Simulation summary

* AsAu6Cs2Rb4Sb3 in Pm, #6: N12 (remark: doubtful) mean electron mass 0.31 electron masses
* scheelite-type MoO4Sr in I4_1/a, #88: HSE mean electron mass 2.15 electron masses
* Ba2SSeSrTe in Pm, #6: r²SCAN (remark: doubtful) mean electron mass 0.41 electron masses
* FrCrSe2 (francium chromium selenide) in R3m, #160: r2SCAN+SOC mean electron mass 0.43 electron masses
* Mg2Cd2S3Te in R3m: GGA-PBEsol mean electron mass 0.16 electron masses
* FFr2H3Ni in Fmm2, #42: HLE17 mean electron mass 2.41 electron masses
* NaAlI4 in I-4: r²SCAN mean electron mass 0.47 electron masses
* ScIn2AlN4 (scandium indium aluminum nitride) in Pm, #6: GGA-PBEsol mean electron mass 0.22 electron masses
* In2S2SeSi in P-1, #2: r2SCAN-L (remark: doubtful) mean electron mass 0.44 electron masses
* BeSeTe3Zn3 in Cm, #8: GGA-PBEsol mean electron mass 0.15 electron masses
* CGa3N2PSi in Pm, #6: r²SCAN mean electron mass 0.25 electron masses
* BeZnCd4Te6 (beryllium zinc cadmium telluride) in Cm, #8: r²SCAN mean electron mass 0.12 electron masses
* Ag3AuCs2Rb2S2Se2 in P1, #1: HSE (remark: doubtful: the cells may differ in a second way, such as a distortion that only some of them made, so their differences needn't come from the stated change) mean electron mass 0.53 electron masses
* AgBC4P3N in R3m: MVS (remark: doubtful) mean electron mass 2.04 electron masses
* Fr2AgAuCl6 (francium silver gold chloride) in I4/mmm, #139: HSE mean electron mass 0.87 electron masses
* Rb2PdI6 (rubidium palladium iodide) in I4/m, #87: BLYP (remark: doubtful: the gap is so narrow that the bands may be inverted) mean electron mass 0.44 electron masses